When orthorhombic Ni₂PtMn (Pmm2, orthorhombic) (biaxially strained by -1.6% in the (010) plane) is calculated with SevenNet-0 (machine-learned potential), the volume is 12.4 Å³ per atom. We ran PBEsol+D3(BJ) on Ca2In2O5 (Ima2) and found that its volume is 13.9 Å³ per atom. We ran DFT (PBEsol) on orthorhombic Au₂RbCsO₄ (Amm2, orthorhombic) and found that its volume is 23.0 Å³ per atom. We ran DFT (PBEsol) on Ba2Ag2CTe (P-6m2) and found that its volume is 26.4 Å³ per atom.